Simulation summary

With MACE-MPA-0 (machine-learned potential), we obtain for orthorhombic SrSnO3 (strontium tin oxide) [Imma] a ΔH_f of -2.38 eV atom⁻¹. With r²SCAN+rVV10, we obtain for orthorhombic HfGeTi2O8 [Pmm2] (ε_biax = -3% in the (001) plane) a directionally averaged hole effective mass (harmonic mean) of 2.386 m_0, a total energy per atom referenced to zero strain of 25.41 meV atom⁻¹ and an average of the two in-plane principal stresses (tension taken as positive) of -12.12 GPa. With SevenNet-l3i5 (machine-learned potential), we obtain for rock-salt MgS (-1.5% strain along [001], no Poisson relaxation) a total energy per atom referenced to zero strain of 1.632 meV atom⁻¹ and a tension-positive uniaxial stress of -1.999 GPa. Calculations on orthorhombic Cd3TeS2 [Cmc21] (uniaxial [100] strain of +1.2%) with PBEsol yield a total energy per atom referenced to zero strain of 0.494 meV atom⁻¹ and a tension-positive uniaxial stress of 0.546 GPa. Calculations on PbAl2TiO6 [P4/mmm] (on the lattice of PbAl2HfO6) with PBEsol yield a calculated VBM–CBM gap of 0.55 eV. Calculations on cubic SrB6 (strontium boride) [Pm-3m] with revPBE+U yield a cell volume per atom of 10.8 Å3/atom. Calculations on Ga2AlAs3 [Imm2] (+0.8% uniaxial strain along [010]) with PBEsol yield a cell volume per atom of 23.1 Å3/atom. Calculations on hexagonal InAlSn4P2 (indium aluminum tin phosphide) [P-6m2] with SevenNet-0 (machine-learned potential) yield a bulk modulus of 38 GPa.